TlPO$_{3}$ (space group P$\bar{4}$2$_{1}$c), [001] axis strained uniaxially by +0.5% | DFT (PBEsol) | hole effective mass (harmonic mean over directions) 1.276 m0 | strain energy -0.018 meV atom⁻¹ | axial stress under uniaxial loading (tensile positive) 0.101 GPa
KCsClI (space group P4/mmm), 2 GPa | DFT (PBE) (remark: doubtful) | hole effective mass (harmonic mean over directions) 0.807 m0
ordered GaP$_{0.25}$As$_{0.75}$ (space group Amm2), (001) plane strained biaxially by +3% | r2SCAN meta-GGA | hole effective mass (harmonic mean over directions) 0.114 m0 | strain energy 15.18 meV atom⁻¹ | average of the two in-plane principal stresses (tension taken as positive) 3.531 GPa
Li$_{3}$AlAs$_{2}$Mo$_{2}$O$_{14}$ (space group P$\bar{1}$) | r2SCAN meta-GGA (remark: doubtful) | hole effective mass (harmonic mean over directions) 2.828 m0
NaLaZr$_{2}$O$_{6}$ (space group I$\bar{4}$2m) | mBJ | hole effective mass (harmonic mean over directions) 1.596 m0
LaYAl2O6 (space group Imm2) | revTPSS (remark: doubtful) | hole effective mass (harmonic mean over directions) 1.603 m0
Ti$_{3}$N$_{2}$O$_{3}$ (space group Cm), (010) plane strained biaxially by +0.5% | r2SCAN meta-GGA | hole effective mass (harmonic mean over directions) 1.037 m0 | strain energy 0.451 meV atom⁻¹ | average of the two in-plane principal stresses (tension taken as positive) 1.564 GPa
ordered Mg$_{0.5}$Zn$_{0.5}$Se (space group Pmc2$_{1}$) | r2SCAN meta-GGA | hole effective mass (harmonic mean over directions) 0.456 m0